{"formula": "SbTeY2", "sg": "No. 123", "case": "point defect As_Sb, substituted fraction x = 1/8", "xc": "r2SCAN+SOC", "remark": "doubtful", "density of states N(E) averaged over approximately E_F ± 0.4 eV [states/eV per atom]": 0.354}
{"formula": "CoCu3Ti4", "sg": "No. 107", "case": "neutral point defect V_Ti (site 1 of 3), supercell size: 32 atoms", "xc": "r2SCAN+rVV10", "density of states N(E) averaged over approximately E_F ± 0.4 eV [states/eV per atom]": 0.917}
{"formula": "Nb3MoCo8", "sg": "P3m1", "case": "Cu substituting for Co (site 4 of 4), 12.5% Cu", "xc": "HSE06", "density of states N(E) averaged over approximately E_F ± 0.4 eV [states/eV per atom]": 0.467, "spin polarization P close to the Fermi level [%]": 0.33, "total spin moment m_s of the cell [Bohr magnetons]": 16.83, "largest single-site spin moment (m_max) [Bohr magnetons]": 2.235}
{"formula": "MnFe2Si", "sg": "Fm-3m", "case": "Nb substituting for Si, 1 in 8", "xc": "mBEEF", "remark": "doubtful", "density of states N(E) averaged over approximately E_F ± 0.4 eV [states/eV per atom]": 0.554, "spin polarization P close to the Fermi level [%]": 94.15, "total spin moment m_s of the cell [Bohr magnetons]": 25, "largest single-site spin moment (m_max) [Bohr magnetons]": 2.888}
{"formula": "aluminum diboride", "sg": "No. 191", "xc": "PBEsol", "density of states N(E) averaged over approximately E_F ± 0.4 eV [states/eV per atom]": 0.126}
{"formula": "Fe5Gd", "sg": "No. 191", "xc": "PBEsol+U+SOC", "density of states N(E) averaged over approximately E_F ± 0.4 eV [states/eV per atom]": 1.006, "largest single-site spin moment (m_max) [Bohr magnetons]": 6.998, "maximum on-site orbital magnetic moment (absolute value) [Bohr magnetons]": 0.043}
{"formula": "AlCoSi", "sg": "No. 216", "xc": "PBEsol", "density of states N(E) averaged over approximately E_F ± 0.4 eV [states/eV per atom]": 0.647}
{"formula": "Ca2Ge4NbPt3", "sg": "No. 115", "case": "neutral point defect V_Ge (site 1 of 3), supercell size: 30 atoms", "xc": "PBEsol", "density of states N(E) averaged over approximately E_F ± 0.4 eV [states/eV per atom]": 0.475}
{"formula": "CoRh2Sc4Zn", "sg": "No. 166", "xc": "r2SCAN", "density of states N(E) averaged over approximately E_F ± 0.4 eV [states/eV per atom]": 0.508}
{"formula": "CoNiGe", "sg": "Pmc21", "case": "neutral Ni-on-Ge antisite (next to 3 Co and 7 Ni), 24-atom cell", "xc": "HISS", "density of states N(E) averaged over approximately E_F ± 0.4 eV [states/eV per atom]": 0.220, "spin polarization P close to the Fermi level [%]": 10.35, "total spin moment m_s of the cell [Bohr magnetons]": 14.94, "largest single-site spin moment (m_max) [Bohr magnetons]": 1.867}
{"formula": "Nb5Ni4P4", "sg": "No. 2", "case": "point defect Sb_P, substituted fraction x = 1/8", "xc": "r2SCAN+rVV10", "density of states N(E) averaged over approximately E_F ± 0.4 eV [states/eV per atom]": 0.474}
{"formula": "face-centered cubic nickel", "case": "point defect As_Ni, substituted fraction x = 1/27", "xc": "PBEsol", "density of states N(E) averaged over approximately E_F ± 0.4 eV [states/eV per atom]": 1.467, "spin polarization P close to the Fermi level [%]": -57.09, "largest single-site spin moment (m_max) [Bohr magnetons]": 0.660}
{"formula": "AgF6Te", "sg": "No. 225", "case": "neutral point defect V_F, supercell size: 32 atoms", "xc": "r2SCAN+SOC", "density of states N(E) averaged over approximately E_F ± 0.4 eV [states/eV per atom]": 0.152}
{"formula": "TaNbCN", "sg": "P3m1", "case": "neutral C vacancy (site 3 of 3), 48-atom cell", "xc": "HSE06", "density of states N(E) averaged over approximately E_F ± 0.4 eV [states/eV per atom]": 0.302}
{"formula": "ReS7SeW3", "sg": "No. 156", "xc": "r2SCAN+rVV10", "density of states N(E) averaged over approximately E_F ± 0.4 eV [states/eV per atom]": 0.207}
{"formula": "Ga2Sc3Zn", "sg": "No. 123", "case": "point defect Hg_Ga, substituted fraction x = 1/8", "xc": "HSE06", "density of states N(E) averaged over approximately E_F ± 0.4 eV [states/eV per atom]": 0.426}